{"formula": "TiCo₂Sn", "sg": "P4/mmm, no. 123", "lab value": "TiCo2Sn (full Heusler, Fm-3m): saturation moment per atom = 0.49 μB", "xc": "DFT-HSE06", "remark": "doubtful", "net magnetization [μB/atom]": 0.51}
{"formula": "FePtPdCu", "sg": "F-43m, no. 216", "xc": "DFT-r2SCAN", "net magnetization [μB/atom]": 0.98}
{"formula": "MnMoS₄Cl", "sg": "P4/nmm, no. 129", "xc": "rVV10", "net magnetization [μB/atom]": 0.00}
{"formula": "CoAg₂CuIn₂", "sg": "P3m1, no. 156", "xc": "SOGGA", "net magnetization [μB/atom]": 0.13}
{"formula": "NaRhF₆", "sg": "R-3, no. 148", "case": "(0001) in-plane biaxial strain of +1%", "xc": "MVS", "net magnetization [μB/atom]": 0.25}
{"formula": "Mn₂Fe₃Co₂", "sg": "Cm, no. 8", "case": "[010], [001] shear strain component = +3.6%", "xc": "HSE12", "net magnetization [μB/atom]": 2.76}
{"formula": "ZrVI₆", "sg": "P-31m, no. 162", "xc": "DFT (LDA)", "net magnetization [μB/atom]": 0.31}
{"formula": "MnAl₂Ge", "sg": "Cmcm, no. 63", "case": "AFM, alternating (100) planes", "xc": "DFT-r2SCAN", "net magnetization [μB/atom]": 0.00}
{"formula": "BaFePtP₂", "sg": "F222, no. 22", "xc": "LDA+SOC", "net magnetization [μB/atom]": 0.00}
{"formula": "WCo₂Al", "sg": "Fm-3m, no. 225", "xc": "DFT-HSE06", "net magnetization [μB/atom]": 0.75}
{"formula": "MnAl₂TiO₆", "sg": "R3, no. 146", "case": "(0001)-plane biaxial strain: +1%, cell clamped out of plane", "xc": "DFT-HSE06", "remark": "not the ground state", "net magnetization [μB/atom]": 0.50}
{"formula": "TaMnNiRh", "sg": "I-4m2, no. 119", "case": "-0.75% uniaxial strain parallel to [001]", "xc": "DFT-PBEsol", "net magnetization [μB/atom]": 0.00}
{"formula": "CoNi₄", "sg": "R-3m, no. 166", "case": "+1.2% uniaxial strain parallel to [0001]", "xc": "DFT-PBEsol", "net magnetization [μB/atom]": 0.83}
{"formula": "WV₂S₂Se₄", "sg": "P3m1, no. 156", "case": "ferromagnetic order", "xc": "HSE06+D3(BJ)", "net magnetization [μB/atom]": 0.22}
{"formula": "Pt₇Co", "sg": "I4/mmm, no. 139", "case": "using the Rh₇Co cell parameters", "xc": "DFT-r2SCAN", "net magnetization [μB/atom]": 0.00}
{"formula": "Ti₂ScN", "sg": "P6₃/mmc, no. 194", "case": "using the Zr₂ScN cell parameters", "xc": "rMS-RPBEl", "net magnetization [μB/atom]": 0.40}